Simulation summary

## rhombohedral N6Sn2Zr7 (No. 166)
DFT-r2SCAN results
computed VBM–CBM gap: 0.00 eV

## cubic HMg23Y6 (No. 225)
DFT-r2SCAN results
heat of formation: -0.09 eV per atom

## monoclinic In3Mo12RbS7Te5 (No. 6)
r2SCAN+rVV10 results
heat of formation: -0.54 eV per atom

## monoclinic Hf2O8SnTi (No. 3)
r2SCAN+rVV10, without spin-orbit coupling, over all directions results
m_e*: 4.33 m0

## Ca2NiAu (P-1), (100) surface, no spin
DFT-r2SCAN results
surface energy σ: 0.69 J/m²

## Nb2Mn2FeSi (Cmcm)
DFT-r2SCAN results
maximum on-site magnetic moment: 2.31 Bohr magnetons
energetic preference for ferromagnetism over the lowest-lying alternative ordering: -53 meV per magnetic atom

## orthorhombic Cd2NbO7Sb (No. 46)
DFT-r2SCAN results
remark: no self-trapped carrier was found
self-trapping energy E_ST for electrons: 0.00 eV

## Hf3CN2 (Immm), neutral Hf vacancy
r2SCAN with the RPA's correction results
RPA-corrected E_vac (least electronegative species): 3.63 eV

## ZnGe2P2 (I41/amd), neutral Zn vacancy
DFT-r2SCAN results
vacancy-induced change in total magnetic moment: 0.00 Bohr magnetons

## Rb2LaPd5As2 (I4/mmm)
DFT-r2SCAN results
crystal density: 6.99 g/cc
energy above the lowest-energy combination of other phases: 16 meV/atom
cohesive energy per atom: 3.83 eV per atom
density of states at the Fermi energy: 0.23 per eV per atom

## tetragonal Ag2CuPSe4 (No. 82)
DFT-r2SCAN results
crystal density: 5.58 g/cc
energy above the lowest-energy combination of other phases: 12 meV/atom
cohesive energy per atom: 3.06 eV per atom

## Hf4MnOs2Ir (P4/mmm), (111) surface, no spin
DFT-r2SCAN results
surface energy σ: 2.90 J/m²

## orthorhombic Al4As5Ga (No. 36)
r2SCAN+rVV10 results
bulk elastic modulus: 77 GPa

## triclinic Mg23Mo8O48Os (No. 1)
DFT-HSE06 results
computed E_g^SOC: 1.31 eV
crystal density: 4.54 g/cc
energy above the lowest-energy combination of other phases: 86 meV/atom

## Sr3Hf4N7 (P21/m)
DFT-r2SCAN results
bulk elastic modulus: 154 GPa

## orthorhombic GeHf (No. 62), (210) face, slab: large
BEEF-vdW, on RPBE's structures results
O adsorption energy (BEEF-vdW): -1.18 eV

## tetragonal Al2GeMn (No. 129), (113) face
DFT-r2SCAN results
surface energy σ: 0.89 J/m²

## MgAlTaWN4 (Pmn21)
DD-r2SCANH with spin-orbit coupling results
computed VBM–CBM gap: 1.34 eV

## Ti6ON2 (P-31m)
DFT-r2SCAN results
average volume per atom: 12.3 Å3/atom

## monoclinic N19Zr14 (No. 12)
r2SCAN, harmonic results
frequency of the lowest-lying optic mode at the Brillouin-zone centre (r²SCAN, imaginary taken as negative): 48 1/cm
highest Γ-point phonon frequency without LO-TO splitting (r2SCAN): 731 1/cm
lowest r2SCAN vibrational frequency among modes that double the unit cell (negative for an imaginary mode): 25 1/cm
largest-magnitude imaginary frequency in the r2SCAN phonon spectrum (shown as negative, 0 if none): 0 1/cm
highest frequency in the r²SCAN phonon dispersion: 737 1/cm
⟨ω_ph⟩ (r2SCAN): 365 1/cm

## tetragonal Ag7Bi8F32Rb (No. 123)
r2SCAN0 results
computed VBM–CBM gap: 4.94 eV

## Cs2NiO4 (Pnma)
DFT-r2SCAN results
bulk elastic modulus: 26 GPa

## rhombohedral B4C4Ti3W2 (No. 166)
DFT-PBEsol results
average volume per atom: 9.2 Å3/atom

## monoclinic (NH4)2Mo7S14·2NH3 (No. 6)
r2SCAN+rVV10 results
average volume per atom: 14.2 Å3/atom